Calculated properties

diamond cubic silicon, B_Si–Zn_Si complex, charge 0, spin 1/2, about Cs symmetry, nucleus: Si with 4 Si at 2.35 to 2.37 Å, 2.35 Å from the atom with the most spin, mean of 2 alike by r²SCAN on HSE06 geometries (remark: the ground state is unsure; probably depends on the cell's size) -> net unpaired spin inside the atomic Voronoi polyhedron 0.031 electrons